Calculated properties

## intermetallic TiNi<sub>4</sub>Au in F-43m
r2SCAN results
states at Fermi level with spin-orbit coupling: 0.62 per eV per atom

## cesium magnesium tin chloride Cs<sub>3</sub>MgSn<sub>2</sub>Cl<sub>9</sub> in P-3m1
r2SCAN+rVV10 results
nearest neighbours (Mg–Cl): 2.50 Å
nearest neighbours (Sn–Cl): 2.75 Å
nearest neighbours (Cs–Cl): 3.76 Å

## LaPd2P2 in I4/mmm
r2SCAN results
nearest neighbours (P–P): 2.25 Å
nearest neighbours (Pd–P): 2.51 Å
nearest neighbours (La–P): 3.19 Å

## nickel zirconium nitride NiZr<sub>2</sub>N<sub>2</sub> in I4/mmm
HSE06 results
theoretical band gap: 0.00 eV

## NiZn2Al6 in P-62m
r2SCAN results
reflectance (450 nm): 79 %
reflectance (550 nm): 72 %
reflectance (633 nm): 75 %
reflectance (650 nm): 75 %

## intermetallic Mg<sub>3</sub>ZrPd<sub>12</sub> in P4/mmm
r2SCAN results
permittivity at 633 nm (ε1): 2.1
permittivity at 633 nm (ε2): 26

## intermetallic ScRu<sub>2</sub>Ga<sub>2</sub> in P4/mbm
r2SCAN results
mean Bader charge (Sc): 1.54 e
mean Bader charge (Ru): -0.90 e
mean Bader charge (Ga): 0.13 e

## BaEu6H2Si3B6O26 in P6mm
r2SCAN results
field gradient Vzz (Ba): 14.0 ×10²¹ V/m²
field gradient's asymmetry (Ba): 0.00
quadrupole coupling size (Ba): 79.7 MHz
highest NQR line (Ba): 39.9 MHz
field gradient Vzz (H): 4.00 ×10²¹ V/m²
field gradient's asymmetry (H): 0.00

## intermetallic Fe<sub>2</sub>NiRh in Cmmm
r2SCAN results
colour CIELAB (L*): 81
colour CIELAB (a*): -1
colour CIELAB (b*): 0.00
colour CIELAB (C*): 1

## sodium manganese zirconium fluoride NaMnZr<sub>2</sub>F<sub>11</sub> in C2/m
r2SCAN+U results
electron mass (along c): 2.1 m_e

## strontium nickel oxide SrNi<sub>2</sub>O<sub>4</sub> in P2<sub>1</sub>/m
r2SCAN+U results
shear modulus: 54.8 GPa
Young's modulus: 144 GPa
Poisson ratio: 0.31
density: 5.31 g/cm³
hydrostatic bulk modulus: 129 GPa
universal anisotropy index: 1.4

## gold gallium antimonide Au<sub>6</sub>Ga<sub>2</sub>Sb in C2/m
r2SCAN results
plasma frequency: 5.51 eV
rms Fermi velocity: 8.71 ×10⁵ m/s
resistivity times mean free path: 14.8 ×10⁻¹⁶ Ω m²
lowest plasma frequency: 4.64 eV
highest plasma frequency: 6.45 eV
resistivity times mean free path along best axis: 11.7 ×10⁻¹⁶ Ω m²

## Ag4ZnAl7 in P-3m1
r2SCAN results
interband ε2 (3 eV): 14
interband ε2 (5 eV): 2.5

## tetragonal CuI
r2SCAN with spin–orbit coupling results
valence spin splitting: 0.00 meV
valence spin splitting coefficient α: 0.00 eV Å
conduction spin splitting: 0.00 meV
conduction spin splitting coefficient α: 0.00 eV Å

## Mn<sub>3</sub>SiC in Cmcm
r2SCAN results
energy of formation: -0.23 eV/atom

## intermetallic YZr<sub>2</sub>Zn<sub>2</sub> in Cmcm
r2SCAN results
states at the Fermi level: 0.69 per eV per atom